First-principles data

- (100) face of bare copper, ordered monolayer of the amine C18H39N (R-NH2 → RNH2*, R = octadecyl), 3.94 molecules per nm², 1 per cell: rev-vdW-DF2 (remark: this kind of calculation missed its lab check; such tilts were far too large) tail tilt angle θ from the surface normal 48 °